First-principles data

[r²SCAN on HSE06 geometries] wurtzite ZnO (P63mc), Li on Zn's site next to Mg on Zn's site, charge 0, spin 1/2, about Cs symmetry, nucleus: Zn with 4 O at 1.93 to 2.02 Å, 2.02 Å from the atom with the most spin: ⁶⁷Zn electric quadrupole coupling e²qQ/h = 8.90 MHz, spin density integrated over the atom's Voronoi cell = 0.014 electrons
[HISS] zinc-blende GaAs (F-43m), point defect O(As), μ_tot(q = +1) = 0 μB, μ_tot(q = 0) = 1 μB (remark: one charge is never the lowest (negative U); such values missed their lab check): vertical PL energy, conduction band electron captured by the defect at q = +1 = 0.12 eV, vertical absorption energy for exciting an electron from the defect at charge 0 to the conduction band = 0.99 eV, classical (Franck-Condon) emission energy for radiative hole capture at charge 0 = 0.73 eV, Franck-Condon photoionization energy for hole release from charge +1 = 1.60 eV
[harmonic transition-state theory on optB88-vdW//rev-vdW-DF2] the reaction Rh(hfac)(CO)2* → Rh(CO)2* + hfac* on Rh(111) precovered with 2.5 CH3 per nm², 1.57 nm² cell, hfac: hexafluoroacetylacetonate (remark: the same calculation in rev-vdW-DF2 missed its lab check on clean surfaces' barriers; the barrier may be too high, as the path starts above the reactants' lowest state; the search may have missed a lower arrangement of the layer; may be too fast, as any rise to the separated fragments isn't counted): lg(k_fwd/s⁻¹) at 200 °C = 4.7, lg(k_fwd/s⁻¹) at 300 °C = 6.3, lg(k_fwd/s⁻¹) at 400 °C = 7.4, log10 of the unblocked reaction probability per gas-surface encounter at 300 °C (no blocking by the layer) = 0.0
[RPBE on r²SCAN geometries] interstitial K in amorphous Ir45Ta55, seeded in the largest open-volume sites and relaxed, site-averaged (remark: the same calculation in r2SCAN missed its lab check; a learned potential made the glass; single hops understate the barrier to diffusion): minimum single-hop barrier = 2.18 eV